First-principles data

the aqueous cleavage of the Si-Ge bond of Si(GeH3)(OH)2-GeH3 (a cluster model of SiGe) by HF, 2 further explicit waters, etchant at 1 mol/L, associative path; LC-ωPBE-D3(BJ)/SMD//B3LYP-D4 (remark: this method missed its lab check; in ωB97M-V/SMD it lies below a neighboring minimum, so is no barrier from that side); Gibbs energy of the third transition state relative to the separated reactants (2 H transfers, 25 °C) 65.7 kJ/mol
Si-O bond breaking by HF2⁻(aq) in SiO2 modeled as a Si(OSiH3)F2-OSiH3 cluster, associative pathway, 6 additional explicit waters, etchant concentration 1 mol/L; LC-ωPBE-D3(BJ)/SMD//B3LYP-D4 (remark: this method missed its lab check; in ωB97M-V/SMD it lies below a neighboring minimum, so is no barrier from that side); Gibbs energy of the third transition state relative to the separated reactants (H transfer, 25 °C) -0.8 kJ/mol